Computed values

r2SCAN+rVV10 predicts that an uncharged 180° domain wall in an NbOI2-type monolayer of NbOI2 (started within a pair of chains, two walls per 2 cells) (remark: not checked against measurements; the wall may be at a saddle, and functionals differ widely) has a wall energy (negative if stripes are preferred) of 0.53 meV/Å and a peak polar displacement between the walls as a share of the uniform layer's of 0.96.